According to PBE, tetragonal Ca2ZrSnO6 (space group P4/mmm) (under 5 GPa) has a calculated band gap of 2.99 eV.
At the GW (G0W0@PBE) level, tetragonal ordered K3OBr0.5I0.5 (space group P4/mmm) shows a calculated band gap of 1.96 eV.